Calculations on tetragonal ZnCd2MgTe4 in I-4 with HISS+SOC yield a calculated smallest direct gap of 2.105 eV.